[a mean-field microkinetic model on rev-vdW-DF2 (worse than guessing on published processes)] thermal ALD of rhodium on (100)-oriented rhodium by consecutive exposures to Rh(C2H4)2(acetylacetonate), O2 and H2, doses: 10 Pa for 2 s then 100 Pa for 10 s then 100 Pa for 10 s, with 5 s purges, acac: acetylacetonate (remark: this model missed its lab check; the model has no sink for the precursor's carbon, so any that stays limits growth; saturation is unsure, as dense layers rebuild the surface; self-limited growth): net growth per cycle (GPC) of Rh at 100 °C = 1.8 atoms/nm², net growth per cycle (GPC) of Rh at 200 °C = 1.8 atoms/nm², net growth per cycle (GPC) of Rh at 300 °C = 1.4 atoms/nm², net growth per cycle (GPC) of Rh at 400 °C = 1.4 atoms/nm²
[r2SCAN with half a core hole] amorphous phase of In-Ga-Zn-O with 1:3:2 cation stoichiometry, O atom (neighbours Ga at 1.83 Å (which has 4 O), Ga at 1.85 Å (4 O), Zn at 1.96 Å (4 O)), no defects, quench #7, broadening = 1 eV, energy calibrated to expt. ZnO peak (remark: not checked against measurements; a learned potential made the glass): peak absorption cross section at the oxygen K edge (1st peak out of 2) = 1.22 Mb, O K-edge XAS intensity at the top of peak 2 of 2 (as a cross section) = 1.20 Mb
[LAK on r2SCAN geometries] amorphous In-Ga mixed oxide with a molar In-to-Ga ratio of 1:5, Ga atom (bonded to 4 O; to 5 O without the defect; 3.02 Å from the defect) at an O vacancy (charge +2; the missing O was bonded to 1 In and 2 Ga; nearest metals Ga at 1.7 Å, Ga at 2.3 Å, In at 2.5 Å, Ga at 3.0 Å and Ga at 3.2 Å) (remark: such values missed their lab check; a learned potential made the glass; the sign means little, as η is near 1): ⁷¹Ga QCC (C_Q) = 14.5 MHz
[DFT (r2SCAN)] Mo2N (I4_1/amd, #141), rhenium diffusing interstitially: Q_Bader(Re), lowest-energy state = -0.43 e, local magnetic moment on Re in the most stable configuration = 0 Bohr magnetons, defect-induced volume change upon relaxation, lowest-energy state = 23.4 Å3, minimum Re-N distance in the ground state = 2.13 Å, minimum Re-Mo distance in the ground state = 2.30 Å
[r2SCAN+rVV10//rev-vdW-DF2] loss of one H atom from adsorbed HCOO to the Ir(100) surface, leaving CO2* and H* (remark: not checked against measurements): reaction energy for separately adsorbed reactants and products = -0.09 eV
[DFT (r2SCAN)] 4H-SiC (P63mc), Be on Si's site next to Ti on Si's site, in its lowest form at each charge (remark: not checked against measurements): relaxation volume at charge -2, Fermi level at the top of the valence band = 4.4 Å3, relaxation volume in charge state -2 with the Fermi level at the conduction band minimum = 3.6 Å3, change in formation energy per unit tensile biaxial strain in the (001) plane for charge state -2 with the Fermi level at the valence band maximum = -115 meV/%, rate of change of the formation energy with uniaxial-stress tensile strain along [100], q = -2, Fermi energy at the valence band edge, lowest value over orientations = -56 meV/%, max. dE_f/dε over orientations (uniaxial stress ∥ [100], tensile ε > 0, q = -2, EF = E_VBM) = -41 meV/%
[DFT (r2SCAN)] amorphous InGaZnO4 (cooled at 3 K/ps), Ga atom (bonded to 4 O; 2.92 Å from the defect) at interstitial H (charge +1; as a hydroxyl; nearest metals Ga at 2.5 Å, In at 2.7 Å, Ga at 2.9 Å, In at 3.1 Å and Zn at 3.1 Å) (remark: not checked against measurements; a learned potential made the glass; without the cell's charged background, about 0.2 eV higher per unit of positive charge; with the core hole its sign may differ): Ga 1s XPS binding energy shift (initial-state approximation) referenced to the mean of all Ga sites in the defect-free film = -0.01 eV, Ga 1s BE shift (initial state only, same atom, defective minus pristine) = 0.15 eV
[transition-state theory on RPBE//r2SCAN+rVV10] clean Co(0001) surface, etch step CF4(g) → CF3 (near the surface, with no covalent bond to it) + F (on 3 Co) (CF4 breaking its C-F bond), lateral cell area of 0.84 nm² (remark: not checked against measurements): log10 of the gas-surface reaction rate per open site in s⁻¹ at 1 Torr and 25 °C, gas phase as the initial state = -27.4, log10 of the gas-surface reaction rate per open site in s⁻¹ at 1 Torr and 250 °C, gas phase as the initial state = -14.0, log10 of the gas-surface reaction rate per open site in s⁻¹ at 1 Torr and 600 °C, gas phase as the initial state = -6.6
[r2SCAN+rVV10] bilayer of GaSe-type Ga2SeTe (Te-Ga-Ga-Se from the bottom) on ZrSe2 sliding from AbC AccA to AbC BaaB stacking, sites labeled bottom to top, uppercase for anions and lowercase for cations, strained to the same lattice parameter (remark: not checked against measurements): a-axis lattice constant = 3.854 Å, ε_biax(ZrSe2 layer) = 1.65 %, biaxial strain of the GaSe-type Ga2SeTe (Te-Ga-Ga-Se from the bottom) layer = -1.54 %, magnitude of the electrostatic potential step across a lone GaSe-type Ga2SeTe layer on this lattice = 0.336 V
[DD-r2SCAN] HfSiO4 (I4_1/amd, #141), copper replacing hafnium (Cu_Hf), net spin moment: 3 μB for charge 0, 2 μB for charge -1 (remark: the same atoms are lower as another defect; the spin is unsure; such values missed their lab check): emission FWHM at 0 K for electron capture in charge state 0 = 0.63 eV, luminescence band width at 0 K for capture of a hole by the defect with charge -1 = 0.46 eV
[DFT (r2SCAN)] amorphous Ga-Zn oxide (Ga:Zn = 2:1), O atom (bonded to 3 Ga; 2.47 Å from the defect) at interstitial H (charge -1; as H on metal; nearest metals Ga at 1.6 Å, Zn at 1.8 Å, Ga at 2.9 Å, Ga at 3.2 Å and Zn at 3.2 Å) (remark: such values missed their lab check; a learned potential made the glass; usually not the lowest form at this charge): ¹⁷O quadrupole coupling constant (C_Q) = -4.54 MHz, ηQ = 0.72
[PBEsol on rescaled r2SCAN geometries] AlIr (Pm-3m, #221), bromine interstitial defect (Br_i), energetically most favorable site, Br supplied by HBr precursor, H2 given off (remark: not checked against measurements; the real crystal is probably full of vacancies, unlike this ideal one; the small cell strains the interstitial, raising its energy): dissolution energy neglecting zero-point vibrations = 10.64 eV, solution energy E_sol with r²SCAN ZPE = 10.66 eV